Simulation summary

Calculations on S replacing Si at the coincidence heterointerface of the tetragonal polymorph of WSi₂, (110) face, and the Ta-terminated (0001) face of WC-prototype TaN (areal solute density 1/0.71 nm⁻², commensurate 4:9 surface cells, θ = 0.2°, ε(TaN) = 3.1%, 2.3%) with RPBE (remark: not checked against measurements; an idealized interface, with no sites tried inside the TaN) yield a segregation energy from a substitutional site in bulk WSi2 (negative if bound) (most stable site) of -1.18 eV. Calculations on the reaction AsH3(g) + CH3* → AsH2* + CH4(g) (exchange with a surface group; the molecule's H atom bonds to the surface group's C atom, and the rest of the molecule stays on the surface) at a surface Ga atom at the trench's edge on otherwise adsorbate-free β2(2×4) GaAs(001) (next to an H-covered As atom, in-plane cell area 2.55 nm²) with r2SCAN+rVV10 (remark: not checked against measurements) yield an activation barrier (from the adsorbed state) of 1.37 eV, a transition-state energy (relative to the separated reactants) of 0.72 eV and a reverse barrier (from the adsorbed products) of 1.24 eV.